Simulation summary

Crystal, System, Theory, Remark, Result
clean silver (111) surface, "ordered monolayer of the thiol C7H8S (R-SH → RS* + ½ H2, R = benzyl), 3.47 molecules per nm², 1 per cell", rev-vdW-DF2, not checked against measurements; without the metal adatoms that real thiolates bind, "reaction energy per molecule (from the uncoated surface and the gas, negative if favourable) -1.01 eV; reaction energy per area (from the uncoated surface and the gas, negative if favourable) -3.5 eV/nm²"
bare rutile TiO2(110), "ordered monolayer of the phosphonic acid C4H11O3P (R-PO(OH)2 → RPO3H* + H*, R = butyl, H* on a surface anion), 5.23 molecules per nm², 2 per cell", optB88-vdW on rev-vdW-DF2 geometries, "not checked against measurements; sensitive to the slab's thickness; not every molecule is bonded to the surface; protons moved, so the layer isn't quite the equation's product", "reaction energy per molecule (from the uncoated surface and the gas, negative if favourable) -2.42 eV"
clean RuO₂(110) surface, "ordered monolayer of the carboxylic acid C13H26O2 (R-COOH → RCOO* + H*, R = dodecyl, H* on a surface anion), 2.55 molecules per nm², 1 per cell", optB88-vdW on rev-vdW-DF2 geometries, "not checked against measurements; r2SCAN+rVV10's magnetism here may be an artefact; without spin, though the layer may be magnetic", "reaction energy per molecule (from the uncoated surface and the gas, negative if favourable) -4.09 eV"
bare β-Ga2O3(010), "ordered monolayer of the phosphonic acid C10H6F17O3P (R-PO(OH)2 → RPO3H* + H*, R = 1H,1H,2H,2H-perfluorodecyl, H* on a surface anion), 1.46 molecules per nm², 1 per cell", optB88-vdW on rev-vdW-DF2 geometries, "not checked against measurements; the uncoated surface has a lower, rebuilt form; protons moved, so the layer isn't quite the equation's product", "reaction energy per molecule (from the uncoated surface and the gas, negative if favourable) -5.47 eV"
clean tantalum (110) surface, "ordered monolayer of the alcohol C10H5F17O (R-OH → RO* + ½ H2, R = 1H,1H,2H,2H-perfluorodecyl), 2.61 molecules per nm², 1 per cell", rev-vdW-DF2, not checked against measurements, "reaction energy per molecule (from the uncoated surface and the gas, negative if favourable) -2.88 eV; reaction energy per area (from the uncoated surface and the gas, negative if favourable) -7.5 eV/nm²; work function of the uncoated surface 5.06 eV"
clean aluminum (111) surface, "ordered monolayer of the thiol C6H5F9S (R-SH → RS* + ½ H2, R = 1H,1H,2H,2H-perfluorohexyl), 2.42 molecules per nm², 1 per cell", r2SCAN+rVV10 on rev-vdW-DF2 geometries, not checked against measurements; a thicker slab binds a little more weakly, "reaction energy per molecule (from the uncoated surface and the gas, negative if favourable) -1.54 eV"
unmodified ZrO₂(001) in the monoclinic phase, "ordered monolayer of C6H6O (R-OH → RO* + H*, R = phenyl, H* on a surface anion), 2.48 molecules per nm², 2 per cell", BEEF-vdW on rev-vdW-DF2 geometries, not checked against measurements; the surface may rebuild to a lower form, "reaction energy per molecule (from the uncoated surface and the gas, negative if favourable) -1.60 eV"
clean nickel (111) surface, "ordered monolayer of the carboxylic acid C11H5F17O2 (R-COOH → RCOO* + ½ H2, R = 1H,1H,2H,2H-perfluorodecyl), 2.75 molecules per nm², 1 per cell", rev-vdW-DF2, not checked against measurements, "reaction energy per molecule (from the uncoated surface and the gas, negative if favourable) -1.40 eV; reaction energy per area (from the uncoated surface and the gas, negative if favourable) -3.8 eV/nm²; work function of the uncoated surface 5.36 eV"
H-terminated Si(111) (one H per surface Si atom), "ordered monolayer of the alkene C13H27N (Si-H* + R-CH=CH2 → Si-CH2CH2R*, R = 11-aminoundecyl), 5.21 molecules per nm², 2 per cell", r2SCAN+rVV10 on rev-vdW-DF2 geometries, not checked against measurements, "reaction energy per molecule (from the uncoated surface and the gas, negative if favourable) -1.98 eV"
unmodified HfO₂(001) in the monoclinic phase, "ordered monolayer of the carboxylic acid C12H25NO2 (R-COOH → RCOO* + H*, R = 11-aminoundecyl, H* on a surface anion), 3.79 molecules per nm², 1 per cell", rev-vdW-DF2, not checked against measurements; the surface may rebuild to a lower form; includes a rearrangement of the surface, "reaction energy per molecule (from the uncoated surface and the gas, negative if favourable) -3.34 eV; reaction energy per area (from the uncoated surface and the gas, negative if favourable) -12.7 eV/nm²"
bare Rh(111), "ordered monolayer of the phosphonic acid C4H11O3P (R-PO(OH)2 → RPO3H* + ½ H2, R = butyl), 4.6 molecules per nm², 2 per cell", BEEF-vdW on rev-vdW-DF2 geometries, not checked against measurements, "reaction energy per molecule (from the uncoated surface and the gas, negative if favourable) -1.20 eV; work function of the uncoated surface 5.36 eV"
clean TiN(100) surface, "ordered monolayer of C6H6O (R-OH → RO* + ½ H2, R = phenyl), 4.48 molecules per nm², 2 per cell", r2SCAN+rVV10 on rev-vdW-DF2 geometries, not checked against measurements, "reaction energy per molecule (from the uncoated surface and the gas, negative if favourable) -1.79 eV; work function of the uncoated surface 2.79 eV"